DFT results

[r²SCAN] NaCu3Hf2O6 (space group C2/m): volume = 13.5 Å³ per atom
[PBEsol] Pb2Pd3La3 (space group P6_3/mcm): volume = 25.5 Å³ per atom
[r²SCAN] Ba(O2)4 (space group I41/a): volume = 19.4 Å³ per atom
[r²SCAN] K2Sb4O11 (space group Pmma): volume = 16.0 Å³ per atom
[r²SCAN+rVV10] Pb3Se2S (space group Cmcm): volume = 27.6 Å³ per atom
[r²SCAN+rVV10] TaHfLaBaO4N2 (space group Cmc2_1): volume = 14.5 Å³ per atom
[r²SCAN+rVV10] Co2MoHfSi2 (space group P2_1/m): volume = 13.2 Å³ per atom
[r²SCAN+rVV10] molybdenum dinitride (space group R-3m): volume = 9.4 Å³ per atom
[r²SCAN+rVV10] Hf6K2P3Te6 (space group P-31m): volume = 26.5 Å³ per atom
[r²SCAN] YK3H6 (space group P2_1/c): volume = 20.0 Å³ per atom
[HSEsol] GaMg8Ag15Si8Se32 (space group P-4): volume = 24.7 Å³ per atom
[r²SCAN+rVV10] InNbMoO7 (space group P-3): volume = 13.8 Å³ per atom
[r²SCAN] Al2MgGeP4 (space group Pmn2_1): volume = 21.3 Å³ per atom
[r²SCAN+rVV10] barium tin tetrafluoride (space group P4/nmm): volume = 16.8 Å³ per atom
[r²SCAN+rVV10] MoSb12As11Te35I (space group Pm): volume = 31.5 Å³ per atom
[r²SCAN+rVV10] Zn2CuPt (space group Fm-3m): volume = 13.3 Å³ per atom